Simulation summary

crystal, symmetry, system, theory, remark, result
Hf5LiO30YZr10, "P1, no. 1", -, r2SCAN meta-GGA, -, shear modulus μ 86.6 GPa; modulus of elasticity 225 GPa
Co2FeN3, Imm2, temperature: 1000, "PET-OMat, by classical dynamics", -, mean linear thermal expansion coefficient from 300 to 1000 K by molecular dynamics with a universal interatomic potential 6.1 ppm/°C
spinel Y2CdSe4, Fd-3m, (100) surface, r²SCAN+rVV10, may be polar, γ_surf 0.8 J/m^2
Al5IrOs3Si, "P4mm, no. 99", -, r2SCAN meta-GGA, -, density 11.38 g cm⁻³; cohesive energy 6.08 eV atom⁻¹; total density of states (TDOS) at EF 0.184 per eV per atom
AlMn2O6, "P42/mnm, no. 136", -, r2SCAN meta-GGA, -, incompressibility 238 GPa
IrPt2W, "I-4m2, no. 119", (001)-oriented surface, r2SCAN meta-GGA, -, WF 4.7 eV
Ca2Nb2O7, "Fd-3m, no. 227", (331)-oriented surface, r2SCAN meta-GGA, may be polar, γ_surf 1.4 J/m^2
D022 NbPd3, -, (111)-oriented surface, r2SCAN meta-GGA, -, γ_surf 2.1 J/m^2